| formula | symmetry | case | theory | remark | result |
|---|---|---|---|---|---|
| Bi7Ta3O18 | No. 1 | oxygen vacancy, 1a site at (0.32, 0.47, 0.93) | r2SCAN with HSE06 band edges | further charges may be stable | zero phonon line (hole capture at charge 0) 2.45 eV; relaxation energy (hole capture at charge 0) 0.67 eV; mean phonon energy (hole capture at charge 0) 46 meV; lower bound on the Huang Rhys factor (hole capture at charge 0) 14.6; classical barrier to nonradiative capture (hole capture at charge 0) 1.18 eV; emission peak if radiative (hole capture at charge 0) 1.78 eV |
| Sb2TeSe2 | No. 166 | (01-18) facet, terminated by Se over Sb | r2SCAN+rVV10 | - | outer atoms move out from slab middle (Se) -0.10 Å |
| KNa2O(OH) | No. 107 | carbon substituting for oxygen, 2a site at (0, 0, 0.36) | r2SCAN with HSE06 band edges | - | transition level above valence band (+2/+1) 1.16 eV; transition level below conduction band (+2/+1) 2.69 eV; transition level above valence band (+1/-1) 2.96 eV; transition level below conduction band (+1/-1) 0.89 eV |
| altaite (lead telluride) | - | tellurium vacancy | r2SCAN+rVV10 with HSE06 band edges | further charges may be stable | transition level above valence band (+2/0) 0.69 eV; transition level below conduction band (+2/0) 0.46 eV |
| Sr3Ta6Si4O26 | P-62m | P on Si's site | HSE06 hybrid DFT | - | transition level above valence band (+1/0) 4.71 eV; transition level below conduction band (+1/0) 0.00 eV |
| Na2Ta4O11 | No. 167 | tantalum vacancy, Wyckoff position 6b at (0, 0, 0), most favourable chemical potential limit for the defect | r2SCAN with HSE06 band edges | - | formation energy with Fermi level in mid gap 5.21 eV |
| K3BP2 | C2/c | (11-1) surface, ending in K over P, from the bulk band edges | HSE06 hybrid DFT | - | electron affinity 0.93 eV |
| Ga3AlP4 | I-42m | Mg on Al's site, in the growth that favours it most | r2SCAN with HSE06 band edges | - | formation energy with Fermi level in mid gap 0.53 eV |
| CuAlTeS | No. 24 | (110) facet, terminated by CuAlS2 over CuAlTe2, from the bulk band edges | HSE06 hybrid DFT | - | ionization potential 5.73 eV |
| Zr6O2N | Pnnm | - | r2SCAN meta-GGA | - | nearest neighbours (Zr–N) 2.27 Å; nearest neighbours (Zr–O) 2.29 Å |
| CuMg2InS4 | No. 121 | copper-on-magnesium antisite defect | HSE06 hybrid DFT | further charges may be stable | transition level above valence band (0/-1) 0.83 eV; transition level below conduction band (0/-1) 1.57 eV |
| filled skutterudite UFe4P12 | - | (110) facet, terminated by 2 P over Fe2P2 | r2SCAN meta-GGA | - | work function 5.01 eV |
| CaFe2Ti2(PO4)6 | R3 | - | r2SCAN meta-GGA | - | volume 12.3 Å³ per atom |
| Al2Si4O10(O2) | No. 2 | (001) facet, terminated by 2 O over O | r2SCAN+rVV10 | - | surface energy 0.13 J/m² |
| aluminum arsenide | - | interstitial calcium (Ca_{i}) diffusion, zinc-blende, doubly positive | HSE06 hybrid DFT | - | migration barrier (in all three dimensions) 1.51 eV |
| Er4Pt9Al24 | No. 2 | (100) facet, terminated by Al over ErPt3Al7 | r2SCAN meta-GGA | - | outer atoms move out from slab middle (Al) -0.06 Å |